| Crystal | Space group | Case | Functional | Remark | Result |
|---|---|---|---|---|---|
| monoclinic Ga3 Sc5 | C2/m, No. 12 | substitutional indium impurity at the gallium site (site 2 of 2), 1-in-12 replacement | vdW-DF-C09 | - | electronic density of states near the Fermi level (within about 0.4 eV) 0.978 states/eV per atom |
| hexagonal Ca2 Mg1 Zn3 | P6₃/mmc, No. 194 | substitutional copper impurity at the magnesium site, 1-in-6 replacement | PBEsol | - | electronic density of states near the Fermi level (within about 0.4 eV) 0.540 states/eV per atom |
| Ba2Pt3ZnSi4 | C222 | La substituting for Ba, 1 in 6 | r2SCAN+SOC | - | electronic density of states near the Fermi level (within about 0.4 eV) 0.430 states/eV per atom |
| tetragonal Au1 Cu2 La2 | P4/mbm, No. 127 | - | HSE03 | - | electronic density of states near the Fermi level (within about 0.4 eV) 0.665 states/eV per atom |
| orthorhombic La4 S1 Sb1 Se2 | Imma, No. 74 | neutral lanthanum vacancy (next to 2 S, 1 Sb and 3 Se), supercell of 32 atoms | r2SCAN | - | electronic density of states near the Fermi level (within about 0.4 eV) 0.458 states/eV per atom |
| cubic Al1 O1 Sc3 | Pm3̄m, No. 221 | substitutional germanium impurity at the aluminum site, 1-in-8 replacement | PBEsol | - | electronic density of states near the Fermi level (within about 0.4 eV) 0.659 states/eV per atom |
| tetragonal Cu1 Ge1 Si1 Ti1 | P4/nmm, No. 129 | - | HSE06 | - | electronic density of states near the Fermi level (within about 0.4 eV) 0.374 states/eV per atom |
| triclinic Nb2 Se7 Te1 W2 | P1, No. 1 | substitutional arsenic impurity at the selenium site (site 3 of 7), 1-in-14 replacement | mTASK | - | electronic density of states near the Fermi level (within about 0.4 eV) 0.390 states/eV per atom |
| trigonal Se10 Sn4 Ta1 | P3̄m1, No. 164 | substitutional arsenic impurity at the selenium site (site 2 of 5), 1-in-30 replacement | r2SCAN+rVV10 | - | electronic density of states near the Fermi level (within about 0.4 eV) 0.247 states/eV per atom |
| triclinic Ge4 Mo9 Si2 W1 | P1, No. 1 | - | AM05 | - | electronic density of states near the Fermi level (within about 0.4 eV) 0.648 states/eV per atom |
| AlB2N2P | P3m1 | - | MGGAC | - | electronic density of states near the Fermi level (within about 0.4 eV) 0.055 states/eV per atom |
| Ti2CrAg | P4/mmm | - | LDA | - | electronic density of states near the Fermi level (within about 0.4 eV) 0.905 states/eV per atom |
| monoclinic Co4 Hf2 Sc1 Si4 | C2/m, No. 12 | - | HISS | - | electronic density of states near the Fermi level (within about 0.4 eV) 0.307 states/eV per atom |
| LaRh6Se8 | R-3 | P substituting for Se (3-fold site), 1 in 16 | r2SCAN | - | electronic density of states near the Fermi level (within about 0.4 eV) 0.430 states/eV per atom |
| C15 ScCo₂ | - | neutral scandium vacancy, supercell of 24 atoms | HSEsol | doubtful: the cells may be in different spin or electronic states, so their differences needn't come from the stated change | electronic density of states near the Fermi level (within about 0.4 eV) 0.343 states/eV per atom; spin polarization P close to the Fermi level -8.98 %; cell spin magnetic moment 21.52 μB; maximum local spin moment 2.040 μB |
| orthorhombic In3 Zr5 | Cmmm, No. 65 | substitutional magnesium impurity at the indium site (next to 4 In and 8 Zr), dopant: Mg, 8.33% | HSE06 | - | electronic density of states near the Fermi level (within about 0.4 eV) 0.676 states/eV per atom |
| trigonal Ge1 Se10 Sn4 | P3̄m1, No. 164 | - | rVV10 | - | electronic density of states near the Fermi level (within about 0.4 eV) 0.271 states/eV per atom |
| tetragonal Ag1 In5 Y1 | P4/mmm, No. 123 | substitutional cadmium impurity at the indium site (12-fold site), 1-in-20 replacement | HSE06 | - | electronic density of states near the Fermi level (within about 0.4 eV) 0.356 states/eV per atom |
| Heusler FeCo₂Ge | Fm3̄m, No. 225 | substitutional magnesium impurity at the cobalt site, 1-in-16 replacement | r2SCAN+rVV10 | - | electronic density of states near the Fermi level (within about 0.4 eV) 0.311 states/eV per atom; cell spin magnetic moment 46.99 μB; maximum local spin moment 3.176 μB |
| trigonal Ba4 Ir2 O9 | P3̄m1, No. 164 | - | HSE06 | - | electronic density of states near the Fermi level (within about 0.4 eV) 0.165 states/eV per atom; spin polarization P close to the Fermi level -99.99 %; maximum local spin moment 0.981 μB |
| monoclinic Ag8 Ge1 | C2/m, No. 12 | - | HSE06 | doubtful | electronic density of states near the Fermi level (within about 0.4 eV) 0.218 states/eV per atom |
| tetragonal Mg1 Pd2 Y1 | P4/mmm, No. 123 | - | AM05 | - | electronic density of states near the Fermi level (within about 0.4 eV) 0.425 states/eV per atom |
| hexagonal Ge3 Si3 Ti10 | P6̄2m, No. 189 | - | r2SCAN | - | electronic density of states near the Fermi level (within about 0.4 eV) 0.652 states/eV per atom |
| trigonal Cu1 Sb1 Sn1 | P3m1, No. 156 | - | r2SCAN+SOC | - | electronic density of states near the Fermi level (within about 0.4 eV) 0.391 states/eV per atom |
| Mg2Rh5GaB2 | P4/mbm | C substituting for B, 1 in 8 | HISS | - | electronic density of states near the Fermi level (within about 0.4 eV) 0.183 states/eV per atom |
| hexagonal Au2 Mg1 Y1 | P6₃/mmc, No. 194 | substitutional lead impurity at the magnesium site, 1-in-8 replacement | SCAN+rVV10 | - | electronic density of states near the Fermi level (within about 0.4 eV) 0.472 states/eV per atom |
| trigonal Al1 Si2 Y1 | P3̄m1, No. 164 | neutral yttrium vacancy, supercell of 32 atoms | MS-B86bl | doubtful | electronic density of states near the Fermi level (within about 0.4 eV) 0.234 states/eV per atom |
| rhombohedral O6 Rh1 Ru1 Sr2 | R3̄, No. 148 | neutral hydrogen in an interstitial position, supercell of 30 atoms | PBEsol | doubtful: the moment doesn't fit the electron count, so bands are partly filled on this k-mesh | electronic density of states near the Fermi level (within about 0.4 eV) 0.419 states/eV per atom; spin polarization P close to the Fermi level -14.09 %; cell spin magnetic moment 7.231 μB; maximum local spin moment 1.312 μB |
| Mo2 O8 W1 | - | neutral molybdenum vacancy in a sheet, supercell of 33 atoms | PBEsol | doubtful: a missing or small moment may come from starting with too little spin, or none | electronic density of states near the Fermi level (within about 0.4 eV) 0.449 states/eV per atom |
| cubic O12 Sr3 Ta4 | Im3̄, No. 204 | neutral boron in an interstitial position, supercell of 38 atoms | r2SCAN | - | electronic density of states near the Fermi level (within about 0.4 eV) 0.154 states/eV per atom |
| tetragonal Ca4 Ir1(001) | I4₁/amd, No. 141 | 4.0 Å thick film | vdW-DF | - | electronic density of states near the Fermi level (within about 0.4 eV) 0.572 states/eV per atom |
| Ta7Se12 | C2/m | Br substituting for Se (site 2 of 4), 1 in 24 | r2SCAN+D3(BJ) | - | electronic density of states near the Fermi level (within about 0.4 eV) 0.436 states/eV per atom |